1. amorphous In-Zn oxide (In:Zn = 1:1), Zn atom (with a share of the trapped electrons; neighbours O at 1.92 and 2.06 Å; nearest metal Zn at 2.54 Å; 2.66 Å from the defect) at an O vacancy holding one H (charge -1; as H on metal; the missing O was bonded to 1 In and 3 Zn; nearest metals Zn at 2.2 Å, Zn at 2.2 Å, Zn at 2.2 Å, In at 2.3 Å and Zn at 2.7 Å): LAK ΔSCF on r2SCAN geometries (remark: not checked against measurements; a learned potential made the glass; it may ionize in a larger cell; metals trap two of the electrons, and in HSE06 such forms are almost never as stable as charge +1; without the cell's charged background, about 0.2 eV higher per unit of positive charge) ΔE$_B$(Zn 2p) with respect to the pristine-film Zn average 0.48 eV
2. amorphous InGaZnO_x (In/Ga/Zn molar ratio 2/1/3), Zn atom (neighbours O at 1.92, 1.93, 2.05 and 2.12 Å; nearest metal Ga at 2.78 Å; 3.74 Å from the defect) at an O vacancy (charge +2; the missing O was bonded to 2 Ga and 2 Zn; nearest metals Ga at 1.9 Å, Zn at 2.4 Å, Ga at 2.4 Å, Zn at 2.5 Å and Zn at 3.6 Å): HSE06 ΔSCF on r2SCAN geometries (remark: not checked against measurements; a learned potential made the glass; includes a lasting rearrangement of the glass; without the cell's charged background, about 0.2 eV higher per unit of positive charge) ΔE$_B$(Zn 2p) with respect to the pristine-film Zn average 0.37 eV
3. amorphous Ga-Zn oxide (Ga:Zn = 1:1), Zn atom (with a share of the trapped electrons; neighbours O at 2.02, 2.06 and 2.09 Å; nearest metal Ga at 2.52 Å; 1.53 Å from the defect) at an O vacancy (charge 0; the missing O was bonded to 2 Ga and 1 Zn; nearest metals Zn at 1.5 Å, Ga at 1.6 Å, Ga at 2.5 Å, Zn at 3.0 Å and Ga at 3.3 Å): r2SCAN ΔSCF (remark: not checked against measurements; a learned potential made the glass) ΔE$_B$(Zn 2p) with respect to the pristine-film Zn average 0.27 eV
4. amorphous indium zinc oxide with an atomic In:Zn ratio of 2:1, Zn atom (neighbours O at 1.91, 1.93, 1.96 and 2.18 Å; nearest metal Zn at 2.93 Å), undefected host, quenched structure no. 5: r2SCAN ΔSCF (remark: not checked against measurements; a learned potential made the glass) ΔE$_B$(Zn 2p) with respect to the pristine-film Zn average -0.12 eV
5. amorphous Ga-Zn oxide (Ga:Zn = 1:5), Zn atom (neighbours O at 1.94, 1.95 and 2.01 Å; H at 1.61 Å; nearest metal Zn at 2.93 Å; 1.61 Å from the defect) at interstitial H (charge -1; as H on metal; nearest metals Zn at 1.6 Å, Ga at 1.7 Å, Ga at 3.1 Å, Zn at 3.2 Å and Zn at 3.4 Å): LAK ΔSCF on r2SCAN geometries (remark: not checked against measurements; a learned potential made the glass; usually not the lowest form at this charge; without the cell's charged background, about 0.2 eV higher per unit of positive charge) ΔE$_B$(Zn 2p) with respect to the pristine-film Zn average -0.02 eV
6. amorphous InGaZnO_x (In/Ga/Zn molar ratio 1/3/6), Zn atom (with a share of the trapped electrons; neighbours O at 1.99, 2.13 and 2.15 Å; H at 2.20 Å; nearest metal Zn at 2.53 Å; 1.63 Å from the defect) at an O vacancy holding one H (charge -1; as H on metal; the missing O was bonded to 1 In, 1 Ga and 2 Zn; nearest metals Zn at 1.6 Å, Zn at 1.8 Å, Ga at 2.2 Å, In at 2.3 Å and Zn at 2.6 Å): HSE06 ΔSCF on r2SCAN geometries (remark: not checked against measurements; a learned potential made the glass; it may ionize in a larger cell; metals trap two of the electrons, and in HSE06 such forms are almost never as stable as charge +1; without the cell's charged background, about 0.2 eV higher per unit of positive charge) ΔE$_B$(Zn 2p) with respect to the pristine-film Zn average -0.33 eV
7. amorphous InGaZnO_x (In/Ga/Zn molar ratio 2/1/2), Zn atom (with a share of the trapped electrons; neighbours O at 1.94, 1.99 and 2.09 Å; nearest metal Ga at 2.45 Å; 1.84 Å from the defect) at an O vacancy (charge 0; the missing O was bonded to 1 In, 1 Ga and 1 Zn; nearest metals Ga at 1.7 Å, Zn at 1.8 Å, Zn at 2.6 Å, In at 2.9 Å and Ga at 3.7 Å): HSE06 ΔSCF on r2SCAN geometries (remark: not checked against measurements; a learned potential made the glass) ΔE$_B$(Zn 2p) with respect to the pristine-film Zn average -0.31 eV
8. amorphous In-Zn oxide (In:Zn = 1:2), Zn atom (neighbours O at 1.96, 1.98, 2.12 and 2.23 Å; H at 1.81 Å; nearest metal Zn at 2.68 Å; 1.81 Å from the defect) at an O vacancy with one H 4.2 Å away (charge -1; as H on metal; the missing O was bonded to 2 In and 2 Zn; the metals nearest to the vacant site are In at 1.6 Å, Zn at 2.0 Å, Zn at 2.5 Å, In at 3.1 Å and Zn at 3.3 Å): HSE06 ΔSCF on r2SCAN geometries (remark: not checked against measurements; a learned potential made the glass; it may ionize in a larger cell; metals trap two of the electrons, and in HSE06 such forms are almost never as stable as charge +1; without the cell's charged background, about 0.2 eV higher per unit of positive charge) ΔE$_B$(Zn 2p) with respect to the pristine-film Zn average -0.11 eV
9. amorphous indium zinc oxide with an atomic In:Zn ratio of 1:5, Zn atom (with a share of the trapped electrons; neighbours O at 1.92, 1.95 and 2.29 Å; nearest metal Zn at 2.43 Å; 2.55 Å from the defect) at interstitial H (charge -1; as a hydroxyl; nearest metals Zn at 2.4 Å, Zn at 2.4 Å, Zn at 2.5 Å, Zn at 2.6 Å and Zn at 2.6 Å): r2SCAN ΔSCF (remark: not checked against measurements; a learned potential made the glass; it may ionize in a larger cell; metals trap two of the electrons, and in HSE06 such forms are almost never as stable as charge +1; includes a lasting rearrangement of the glass; without the cell's charged background, about 0.2 eV higher per unit of positive charge) ΔE$_B$(Zn 2p) with respect to the pristine-film Zn average -0.01 eV
10. amorphous Al$_2$O$_3$/amorphous InGaZnO$_4$ heterostructure, Zn atom (bonded to 4 O at 1.83 to 2.08 Å; 4.0 Å from the defect's centre; 2.4 Å into the amorphous InGaZnO4 from the interface) at C on O's site with added H (charge +7; 4.6 Å into the amorphous InGaZnO4 from the interface) in a stack: HSE06 ΔSCF (remark: atoms' shifts narrowly missed their lab check; one small model of the interface; includes a wider rearrangement of the stack; an unsure alignment; atoms move off their sites) Zn 2p core-electron binding energy shift (ΔCEBE), zeroed at the interior average of the amorphous InGaZnO$_4$ film without the defect 1.44 eV
11. amorphous InGaZnO_x (In/Ga/Zn molar ratio 5/1/6), Zn atom (neighbours O at 1.92, 1.94, 1.96 and 2.10 Å; nearest metal Zn at 3.05 Å; 1.87 Å from the defect) at an O vacancy (charge +2; the missing O was bonded to 1 In, 1 Ga and 2 Zn; nearest metals Zn at 1.9 Å, Zn at 2.2 Å, Ga at 2.4 Å, In at 2.6 Å and Zn at 3.1 Å): LAK ΔSCF on r2SCAN geometries (remark: not checked against measurements; a learned potential made the glass; without the cell's charged background, about 0.2 eV higher per unit of positive charge) ΔE$_B$(Zn 2p) with respect to the pristine-film Zn average 0.35 eV
12. zinc-blende ZnS, $\mathrm{V_{S}}$-$\mathrm{V_{S}}$ complex, charge +2, atom: Zn with 2 S at 2.41 to 2.50 Å and 2 Zn at 2.69 to 2.75 Å, part of the defect: PBEsol ΔSCF on r2SCAN geometries (remark: such values missed their lab check, which had only other elements) Zn 2p core-level shift relative to the perfect crystal 0.88 eV
13. amorphous InGaZnO_x (In/Ga/Zn molar ratio 4/1/1), Zn atom (neighbours O at 1.91, 2.02, 2.16 and 2.16 Å; H at 1.73 Å; nearest metal In at 2.98 Å; 1.73 Å from the defect) at an O vacancy with one H 3.6 Å away (charge -1; as H on metal; the missing O was bonded to 2 In, 1 Ga and 1 Zn; the metals nearest to the vacant site are Zn at 1.8 Å, In at 1.8 Å, Zn at 2.5 Å, In at 2.7 Å and In at 3.5 Å): LAK ΔSCF on r2SCAN geometries (remark: not checked against measurements; a learned potential made the glass; it may ionize in a larger cell; metals trap two of the electrons, and in HSE06 such forms are almost never as stable as charge +1; without the cell's charged background, about 0.2 eV higher per unit of positive charge) ΔE$_B$(Zn 2p) with respect to the pristine-film Zn average 0.02 eV
14. amorphous InGaZnO_x (In/Ga/Zn molar ratio 5/1/3), Zn atom (neighbours O at 1.90, 1.94, 1.99 and 2.04 Å; nearest metal Zn at 3.08 Å; 2.09 Å from the defect) at an O vacancy (charge +2; the missing O was bonded to 3 In and 1 Zn; nearest metals Zn at 2.1 Å, In at 2.5 Å, In at 2.6 Å, In at 2.8 Å and Zn at 3.1 Å): r2SCAN ΔSCF (remark: not checked against measurements; a learned potential made the glass; includes a lasting rearrangement of the glass; without the cell's charged background, about 0.2 eV higher per unit of positive charge) ΔE$_B$(Zn 2p) with respect to the pristine-film Zn average -0.60 eV
15. amorphous InGaZnO_x (In/Ga/Zn molar ratio 1/4/1), Zn atom (neighbours O at 1.92, 1.94 and 1.98 Å; H at 1.79 Å; nearest metal Ga at 2.89 Å; 1.79 Å from the defect) at an O vacancy holding one H (charge -1; as H on metal; the missing O was bonded to 1 In, 1 Ga and 1 Zn; nearest metals Ga at 1.5 Å, In at 1.8 Å, Zn at 2.3 Å, In at 3.4 Å and Ga at 3.6 Å): r2SCAN ΔSCF (remark: not checked against measurements; a learned potential made the glass; metals trap two of the electrons, and in HSE06 such forms are almost never as stable as charge +1; without the cell's charged background, about 0.2 eV higher per unit of positive charge) ΔE$_B$(Zn 2p) with respect to the pristine-film Zn average -0.18 eV
16. amorphous InGaZnO_x (In/Ga/Zn molar ratio 2/3/1), nearest metal to an H on metal at an O vacancy holding one H (charge -1; with two electrons trapped on metals): LAK ΔSCF on r2SCAN geometries (remark: not checked against measurements; a learned potential made the glass; without the cell's charged background, about 0.2 eV higher per unit of positive charge; some sites may ionize in a larger cell; some sites include a lasting rearrangement of the glass; most sites are probably less stable than at charge +1) average Zn 2p binding energy shift for 4 sites occupied by Zn, with respect to the Zn average in the defect-free film -0.06 eV, Zn 2p CLS (min. of 4 Zn sites, site BE minus average Zn BE in the defect-free film) -0.50 eV, shift in Zn 2p core-electron binding energy (ΔCEBE) from the Zn average of the film without defects, maximum of 4 zinc sites 0.29 eV
17. amorphous In-Ga-Zn oxide (In:Ga:Zn = 3:2:1), Zn atom (neighbours O at 1.87, 1.91 and 2.03 Å; nearest metal Zn at 3.13 Å; 2.4 Å from the defect) at interstitial H (charge +1; as a hydroxyl; nearest metals Zn at 2.4 Å, In at 2.6 Å, Zn at 2.8 Å, Ga at 3.2 Å and Ga at 3.4 Å): HSE06 ΔSCF on r2SCAN geometries (remark: not checked against measurements; a learned potential made the glass; without the cell's charged background, about 0.2 eV higher per unit of positive charge) ΔE$_B$(Zn 2p) with respect to the pristine-film Zn average 0.69 eV
18. amorphous InGaZnO_x (In/Ga/Zn molar ratio 1/1/2), Zn atom (neighbours O at 1.89, 1.96, 2.00 and 2.11 Å; nearest metal Zn at 3.19 Å; 2.59 Å from the defect) at interstitial H (charge +1; as a hydroxyl; nearest metals Zn at 2.4 Å, Zn at 2.6 Å, Ga at 2.6 Å, In at 2.8 Å and Ga at 2.8 Å): LAK ΔSCF on r2SCAN geometries (remark: not checked against measurements; a learned potential made the glass; without the cell's charged background, about 0.2 eV higher per unit of positive charge) ΔE$_B$(Zn 2p) with respect to the pristine-film Zn average 0.06 eV
19. amorphous InGaZnO_x (In/Ga/Zn molar ratio 1/1/4), Zn atom (with a share of the trapped electrons; neighbours O at 1.87, 2.00 and 2.49 Å; nearest metal Zn at 2.48 Å; 1.58 Å from the defect) at an O vacancy with one H 3.8 Å away (charge -1; as H on metal; the missing O was bonded to 1 In, 1 Ga and 2 Zn; the metals nearest to the vacant site are Zn at 1.6 Å, In at 1.6 Å, Zn at 2.1 Å, Zn at 2.4 Å and Ga at 2.9 Å): LAK ΔSCF on r2SCAN geometries (remark: not checked against measurements; a learned potential made the glass; it may ionize in a larger cell; metals trap two of the electrons, and in HSE06 such forms are almost never as stable as charge +1; without the cell's charged background, about 0.2 eV higher per unit of positive charge) ΔE$_B$(Zn 2p) with respect to the pristine-film Zn average 0.01 eV
20. amorphous gallium zinc oxide with an atomic Ga:Zn ratio of 1:2, Zn atom (neighbours O at 1.91, 2.03 and 2.05 Å; H at 1.66 Å; nearest metal Zn at 2.55 Å; 1.66 Å from the defect) at an O vacancy holding two H (charge 0; as two H on metals; the missing O was bonded to 1 Ga and 3 Zn; nearest metals Ga at 1.7 Å, Zn at 2.2 Å, Zn at 2.4 Å, Zn at 2.5 Å and Zn at 3.3 Å): LAK ΔSCF on r2SCAN geometries (remark: not checked against measurements; a learned potential made the glass; includes a lasting rearrangement of the glass) ΔE$_B$(Zn 2p) with respect to the pristine-film Zn average 0.30 eV
21. amorphous In-Ga-Zn oxide (In:Ga:Zn = 1:3:2), Zn atom (neighbours O at 1.90, 1.93, 1.98 and 2.10 Å; nearest metal Ga at 2.81 Å), defect-free, quenched sample 6: LAK ΔSCF on r2SCAN geometries (remark: not checked against measurements; a learned potential made the glass) ΔE$_B$(Zn 2p) with respect to the pristine-film Zn average 0.03 eV
22. amorphous In-Zn oxide (In:Zn = 1:3), Zn atom (with a share of the trapped electrons; neighbours O at 1.93, 1.95 and 2.08 Å; nearest metal Zn at 2.44 Å; 1.69 Å from the defect) at an O vacancy with one H 3.7 Å away (charge -1; as H on metal; the missing O was bonded to 4 Zn; the metals nearest to the vacant site are Zn at 1.3 Å, Zn at 1.7 Å, Zn at 1.7 Å, Zn at 2.8 Å and In at 3.3 Å): LAK ΔSCF on r2SCAN geometries (remark: not checked against measurements; a learned potential made the glass; it may ionize in a larger cell; metals trap two of the electrons, and in HSE06 such forms are almost never as stable as charge +1; includes a lasting rearrangement of the glass; without the cell's charged background, about 0.2 eV higher per unit of positive charge) ΔE$_B$(Zn 2p) with respect to the pristine-film Zn average -0.33 eV
23. amorphous Al$_2$O$_3$/amorphous In$_3$GaZn$_2$O$_8$ heterostructure, Zn atom (bonded to 3 O at 1.88 to 1.92 Å; 5.3 Å from the defect's centre; 1.6 Å into the amorphous In3GaZn2O8 from the interface) at an In vacancy with added H (charge +1; spin moment 1 μB; 1.6 Å into the amorphous In3GaZn2O8 from the interface) in a stack: r2SCAN ΔSCF on HSE06 geometries (remark: atoms' shifts narrowly missed their lab check; one small model of the interface; the mean of any spin-split line; the passivant doesn't stay bonded at the defect) E$_B$(Zn 2p, with defect) − E$_B$(Zn 2p, same atom without defect) 0.64 eV
24. a-InGaZnO$_4$ (cooling rate 3 K/ps), Zn atom (neighbours O at 1.93, 2.02, 2.04 and 2.25 Å; H at 1.82 Å; nearest metal In at 2.80 Å; 1.82 Å from the defect) at an O vacancy with one H 2.2 Å away (charge -1; as H on metal; the missing O was bonded to 1 In, 1 Ga and 2 Zn; the metals nearest to the vacant site are Ga at 1.7 Å, Zn at 1.8 Å, Zn at 2.3 Å, In at 2.4 Å and Zn at 2.9 Å): HSE06 ΔSCF on r2SCAN geometries (remark: not checked against measurements; a learned potential made the glass; metals trap two of the electrons, and in HSE06 such forms are almost never as stable as charge +1; without the cell's charged background, about 0.2 eV higher per unit of positive charge) ΔE$_B$(Zn 2p) with respect to the pristine-film Zn average -0.08 eV
25. amorphous InGaZnO_x (In/Ga/Zn molar ratio 1/2/1), Zn atom (with a share of the trapped electrons; neighbours O at 1.92, 2.07 and 2.34 Å; nearest metal In at 2.53 Å; 4.04 Å from the defect) at interstitial H (charge -1; as a hydroxyl; nearest metals Zn at 2.3 Å, Zn at 2.4 Å, Ga at 2.6 Å, Zn at 2.8 Å and Ga at 3.1 Å): LAK ΔSCF on r2SCAN geometries (remark: not checked against measurements; a learned potential made the glass; metals trap two of the electrons, and in HSE06 such forms are almost never as stable as charge +1; without the cell's charged background, about 0.2 eV higher per unit of positive charge) ΔE$_B$(Zn 2p) with respect to the pristine-film Zn average 0.15 eV
26. amorphous gallium zinc oxide with an atomic Ga:Zn ratio of 5:1, Zn atom (neighbours O at 1.90, 1.95 and 1.98 Å; nearest metal Ga at 3.02 Å; 2.55 Å from the defect) at interstitial H (charge +1; as a hydroxyl; nearest metals Ga at 2.3 Å, Ga at 2.5 Å, Zn at 2.6 Å, Ga at 2.6 Å and Zn at 3.1 Å): HSE06 ΔSCF on r2SCAN geometries (remark: not checked against measurements; a learned potential made the glass; without the cell's charged background, about 0.2 eV higher per unit of positive charge) ΔE$_B$(Zn 2p) with respect to the pristine-film Zn average 0.72 eV
27. amorphous Al$_2$O$_3$/amorphous InGaZn$_4$O$_7$ heterostructure, Zn atom (bonded to 2 O at 1.96 to 2.09 Å and 1 Ga at 2.38 Å; 1.7 Å from the defect's centre; 0.1 Å into the amorphous Al2O3 from the interface) at an O vacancy (charge 0; 1.0 Å into the amorphous InGaZn4O7 from the interface) in a stack: HSE06 ΔSCF (remark: atoms' shifts narrowly missed their lab check; one small model of the interface; includes a wider rearrangement of the stack; atoms move off their sites; includes this model's interface dipole) Zn 2p core-electron binding energy shift (ΔCEBE), zeroed at the interior average of the amorphous InGaZn$_4$O$_7$ film without the defect 0.44 eV
28. amorphous In-Zn oxide (In:Zn = 5:1), Zn atom (neighbours O at 1.90, 1.97, 2.00 and 2.11 Å; nearest metal In at 3.00 Å), defect-free, quenched sample 6: LAK ΔSCF on r2SCAN geometries (remark: not checked against measurements; a learned potential made the glass) ΔE$_B$(Zn 2p) with respect to the pristine-film Zn average -0.09 eV
29. wurtzite AlN [P6$_3$mc, No. 186], $\mathrm{Zn_{Al}}$-$\mathrm{Zr_{Al}}$ complex, charge 0, atom: Zn with 4 N at 2.00 to 2.06 Å, part of the defect: PBEsol ΔSCF on r2SCAN geometries (remark: such values missed their lab check, which had only other elements) ΔE$_B$(Zn 2p) relative to Zn_Al (q = -1) 0.61 eV
30. amorphous gallium zinc oxide with an atomic Ga:Zn ratio of 2:1, Zn atom (with a share of the trapped electrons; neighbours O at 1.98, 1.99 and 2.14 Å; nearest metal Ga at 2.44 Å; 3.31 Å from the defect) at interstitial H (charge -1; as a hydroxyl; nearest metals Ga at 2.4 Å, Zn at 2.7 Å, Ga at 2.7 Å, Ga at 3.0 Å and Zn at 3.1 Å): HSE06 ΔSCF on r2SCAN geometries (remark: not checked against measurements; a learned potential made the glass; metals trap two of the electrons; without the cell's charged background, about 0.2 eV higher per unit of positive charge) ΔE$_B$(Zn 2p) with respect to the pristine-film Zn average -0.21 eV